{"formula": "ordered Ga₁.₅Al₀.₅NP", "sg": "Cmm2", "case": "under biaxial strain of +1.2% in the (001) plane", "xc": "PBE", "E(ε) − E(0) [meV per atom]": 2.332, "mean in-plane stress σ_∥ (positive = tensile) [GPa]": 1.967}
{"formula": "ZrNbCN", "sg": "R3m", "case": "+2% biaxial strain in the (0001) plane, other dimensions held", "xc": "PET-OMat-S (machine-learned potential)", "E(ε) − E(0) [meV per atom]": 17.46, "mean in-plane stress σ_∥ (positive = tensile) [GPa]": 11.21}
{"formula": "FeMo7", "sg": "Im-3m", "xc": "SevenNet-0 (machine-learned potential)", "Voigt–Reuss–Hill shear modulus [GPa]": 16.88, "Young's modulus (Voigt–Reuss–Hill average) [GPa]": 49.52, "elastic constant C11 [GPa]": 308.8, "elastic constant C12 [GPa]": 216.5, "elastic constant C44 [GPa]": 7.26, "ν_VRH": 0.467}
{"formula": "ordered PbGe₀.₂₅Sn₀.₇₅", "sg": "P2", "xc": "PBEsol", "volume per atom [Å³/atom]": 36}